First-principles data

Q: What does r2SCAN+rVV10 give for BiZnO$_{2}$F [No. 99]?
A: The rms displacement at 298 K (F, c) is 0.096 Å and the rms displacement at 298 K (F, perpendicular to c) is 0.168 Å.